{"formula": "Si3C", "sg": "Fmm2", "xc": "GFN1-xTB (tight binding)", "remark": "doubtful: it relaxed to a cell whose proportions differ from the given one's by over 8%", "atomic volume [Å3/atom]": 17}
{"formula": "Pt5CdP", "sg": "P4/mmm", "xc": "PET-OMat-S (machine-learned potential)", "atomic volume [Å3/atom]": 16}
{"formula": "Li3PSeS3", "sg": "Cm", "xc": "SevenNet-0+D3(BJ) (machine-learned potential)", "atomic volume [Å3/atom]": 19}
{"formula": "PtNiAl3", "sg": "P3m1", "xc": "DFT-PBE", "atomic volume [Å3/atom]": 15}